DFT-HSE06 predicts that Se replacing O (SeO) (site 4 of 4) in orthorhombic SnAl4O7 (space group No. 31) (substitution level 1/28) has a substitution energy of 4.90 eV.